First-principles data

a-InGaZnO4 model prepared by cooling at 3 K/ps, Ga atom (bonded to 4 O; 3.28 Å from the defect) at interstitial H (charge -1; as H on metal; nearest metals Ga at 1.6 Å, Zn at 2.0 Å, Zn at 2.4 Å, Ga at 3.1 Å and Zn at 3.1 Å)
functional: HSE06 on r2SCAN geometries
remark: such values missed their lab check; a learned potential made the glass; usually not the lowest form at this charge; the sign means little, as η is near 1
⁷¹Ga quadrupole coupling C_Q (eQV_zz/h): -25.2 MHz